Simulation summary

When the (11-20) surface of InAl3N2P2 [P3m1] (7.0 Å film) is calculated with PBEsol, the CBM depth below vacuum is 4.15 eV.